Simulation summary

Ca2NiPtO6 (P21/c), at a temperature of 600 K by r2SCAN+U (remark: metallic, and in good metals electrons carry most of the heat; the lattice part leaves out scattering by electrons, so may be too high) → κL along a 1.9 W/mK, κL along b 2.1 W/mK, lattice thermal conductivity along the c axis 2.1 W/mK
CaHfO3 (R-3), at a temperature of 600 K by r²SCAN → κL along a 5.3 W/mK, κL along b 5.3 W/mK, lattice thermal conductivity along the c axis 3.8 W/mK
perovskite NdRhO3 (Pnma), at a temperature of 300 K by r²SCAN → lattice thermal conductivity κL 7.7 W/mK, isotopically pure lattice thermal conductivity 7.7 W/mK, phonon thermal conductivity for a grain size of 100 nm 5.3 W/mK, thermal diffusivity of the lattice 2.8 mm²/s, heat capacity at constant volume (Cv) 2.69 MJ/(m³ K), heat-capacity-weighted anharmonic linewidth (% of frequency) 1.7
MgGaMoO4 (Imma), at a temperature of 600 K by r2SCAN+U → κL along a 14 W/mK, κL along b 14 W/mK, lattice thermal conductivity along the c axis 12 W/mK